First-principles data

HSE06 on r2SCAN geometries gives interstitially incorporated Mg in amorphous Al<sub>3</sub>O<sub>3</sub>N (Fermi level at mid-gap) (remark: not checked against measurements; a learned potential made the glass) a lowest-energy charge state of 2 e.
r2SCAN+rVV10 on r2SCAN geometries predicts that interstitial Ca in amorphous SiBCN containing 8% H (Fermi level at mid-gap) (remark: not checked against measurements; the glass is a bond-switching model; no lower charge was tried; the guest binds to a flaw of the glass in some cells) has a lowest-energy charge state of 0.00 e.
r2SCAN+rVV10 on r2SCAN geometries predicts that an extra Mo atom in amorphous Si2N2O (Fermi level at mid-gap) (remark: not checked against measurements; a learned potential made the glass; no lower charge was tried; the guest binds to a flaw of the glass in some cells) has a lowest-energy charge state of 0.00 e.
r2SCAN+rVV10 on r2SCAN geometries gives interstitial K in amorphous SiOCN containing 11% H (Fermi level at mid-gap) (remark: not checked against measurements; the glass is a bond-switching model) a lowest-energy charge state of 1 e.
HSE06 on r2SCAN geometries gives Ru interstitial at the Lomer dislocation in Si in Fd-3m, No. 227 (Burgers vector 1/2⟨110⟩, line along ⟨110⟩, glide plane (001), core structure: 5/7 ring, one defect per 15.4 Å of line) (remark: not checked against measurements; the crystal between the cell's cores is strongly sheared) a most stable charge state at the dislocation core with the Fermi level at mid-gap of 0.00 e, a stable q (bulk site, E<sub>F</sub> − E<sub>V</sub> = E<sub>g</sub>/2) of 0.00 e, a core-site defect level (0/-1) above bulk E<sub>v</sub> of 0.61 eV, a core-site defect level (-1/-2) above bulk E<sub>v</sub> of 0.87 eV, a +1/0 charge-state transition energy in the bulk crystal, away from the dislocation, referenced to the bulk valence band edge of 0.12 eV and a 0/-1 charge-state transition energy in the bulk crystal, away from the dislocation, referenced to the bulk valence band edge of 1.14 eV.
DD-PBE0 on r2SCAN geometries predicts that an extra Ga atom in amorphous Si2N2O (Fermi level at mid-gap) (remark: not checked against measurements; a learned potential made the glass; the guest binds to a flaw of the glass in some cells) has a lowest-energy charge state of 1 e.
r2SCAN+rVV10 on r2SCAN geometries predicts that an extra Na atom in amorphous TiO2 (Fermi level at mid-gap) (remark: not checked against measurements; a learned potential made the glass) has a lowest-energy charge state of 1 e.
HSE06 on r2SCAN geometries gives an extra Al atom in amorphous sp²-bonded BN (Fermi level at mid-gap) (remark: not checked against measurements; the glass is a bond-switching model) a lowest-energy charge state of 1 e.
PBEsol on r2SCAN geometries predicts that an extra Co atom in hydrogenated amorphous silicon carbide (SiC:H) with 42% H (Fermi level at mid-gap) (remark: not checked against measurements; the glass is a bond-switching model) has a lowest-energy charge state of 0.00 e.
PBEsol on r2SCAN geometries gives a-SiOₓ with x = 1.75 and one extra Li atom (Fermi level at mid-gap) (remark: not checked against measurements; the glass is a bond-switching model) a lowest-energy charge state of 1 e.
HSE06 on r2SCAN geometries gives C_As at the As core of the 90° Shockley partial dislocation in AsGa in F-43m, No. 216 (Burgers vector 1/6⟨112⟩, line along ⟨110⟩, glide plane (111), core structure: glide set, with the double-period reconstruction, one defect per 16.0 Å of line) (remark: not checked against measurements) a most stable charge state at the dislocation core with the Fermi level at mid-gap of -1 e and a stable q (bulk site, E<sub>F</sub> − E<sub>V</sub> = E<sub>g</sub>/2) of -1 e.
DD-PBE0 on r2SCAN geometries gives interstitially incorporated Na in amorphous ZrO<sub>2</sub> (Fermi level at mid-gap) (remark: not checked against measurements; a learned potential made the glass) a lowest-energy charge state of 1 e.